DFT results

Li2CuW2O8 (space group P-1), 600 K | r²SCAN | lattice thermal conductivity (k_L): 2.6 W m-1 K-1 | lattice thermal conductivity κ_l in the absence of isotopic disorder: 2.6 W m-1 K-1 | lattice thermal conductivity at a grain size of 100 nm: 2.2 W m-1 K-1 | thermal diffusivity of the lattice: 0.73 mm²/s | C_V per unit volume: 3.54 MJ/(m³ K) | heat-capacity-weighted anharmonic linewidth (% of frequency): 5.9